compound & symmetry & case & theory & remark & ¹³⁹La isotropic hyperfine coupling constant [MHz] & lanthanum-139 axial hyperfine parameter b (with A∥ = a + 2b) [MHz] \\
\hline
hexagonal La2O3 & P-3m1 & F on O's site next to a vacancy of La, charge -3, spin 1/2, on the O site with 4 La at a mean 2.39 Å, about Cs symmetry, nucleus: La with 6 O at 2.38 to 2.73 Å and 1 F at 2.48 Å, with the most spin, mean of 2 alike & DFT-HSE06 & hardly checked against measurements for such a metal; the orbital term is left out, and may be large; the isotropic part lacks core polarization & -6.70 & 5.63 \\